| compound | symmetry | case | method | remark | result |
|---|---|---|---|---|---|
| Cu2Pd9Zn | P4/mmm | neutral Va_Pd (site 1 of 4), 48 atoms per supercell | HSE06 hybrid DFT | - | DOS within ~0.4 eV of E_F 0.636 states/eV per atom |
| Ge2MnNb5 | P-4m2 | - | r2SCAN meta-GGA | doubtful: a missing or small moment may come from starting with too little spin, or none | DOS within ~0.4 eV of E_F 0.739 states/eV per atom; Voigt–Reuss–Hill shear modulus 92.85 GPa; Hill-averaged Young's modulus 239.8 GPa; maximum zone-centre vibrational frequency of the computational cell 278.5 cm-1; energy relative to the composition-weighted average of Mn3Ge and Nb3Ge in their Pm-3n forms 44.28 meV per atom |
| Ge3Mg4Sr | P4/mmm | neutral Va_Ge (5-fold site), 32 atoms per supercell | OFR2 | doubtful: the average over energy may be far from the value at the Fermi level itself, and can even change the other way | DOS within ~0.4 eV of E_F 0.184 states/eV per atom |
| HfNTi | P3m1 | - | HSE06 hybrid DFT | - | DOS within ~0.4 eV of E_F 0.559 states/eV per atom |
| CuNiTaZn | F-43m | - | r2SCAN+rVV10 | - | DOS within ~0.4 eV of E_F 0.420 states/eV per atom |
| PuH2 (plutonium dihydride) | Fm-3m | neutral C_i, 24 atoms per supercell | r2SCAN meta-GGA | not the ground state | DOS within ~0.4 eV of E_F 0.889 states/eV per atom; spin polarization near the Fermi level 86.78 %; total spin magnetic moment of the cell 42.45 μ_B; largest single-site spin moment (m_max) 4.365 μ_B |
| GaHf2Mn3 | P6_3/mmc | - | mBEEF | - | DOS within ~0.4 eV of E_F 0.839 states/eV per atom |
| AuGa6Ru5 | Immm | - | HSE06 hybrid DFT | - | DOS within ~0.4 eV of E_F 0.252 states/eV per atom |
| L12 GeMn3 | - | Co_Mn, sublattice concentration 1/24 | GGA-PBEsol | - | DOS within ~0.4 eV of E_F 1.146 states/eV per atom; spin polarization near the Fermi level 40.46 %; total spin magnetic moment of the cell 41.48 μ_B; largest single-site spin moment (m_max) 1.897 μ_B |
| CoMn2Ni8Pt | P2/m | - | r2SCAN meta-GGA | - | DOS within ~0.4 eV of E_F 0.804 states/eV per atom; spin polarization near the Fermi level -54.08 %; largest single-site spin moment (m_max) 3.645 μ_B |
| Ag6AsBiO8 | R3 | - | WC | - | DOS within ~0.4 eV of E_F 0.422 states/eV per atom |
| LaSeSn | I4/mmm | neutral Va_Sn, 30 atoms per supercell | r2SCAN meta-GGA | - | DOS within ~0.4 eV of E_F 0.495 states/eV per atom |
| NbV2 | Fd-3m | - | GGA-PBEsol | - | DOS within ~0.4 eV of E_F 1.264 states/eV per atom |
| Nb3Si2 | P4/mbm | Ir substituting for Nb (6-fold site), 16.7% Ir | DFT-LDA | doubtful: the average over energy may be far from the value at the Fermi level itself, and can even change the other way | DOS within ~0.4 eV of E_F 0.644 states/eV per atom |
| MoCr4Ir | F-43m | Au substituting for Ir, 1 in 4 | r2SCAN meta-GGA | - | DOS within ~0.4 eV of E_F 0.879 states/eV per atom |
| Al3Ni2Ru | P-3m1 | Ge_Al (next to 6 Ni and 2 Ru), sublattice concentration 1/18 | GGA-PBEsol | - | DOS within ~0.4 eV of E_F 0.518 states/eV per atom |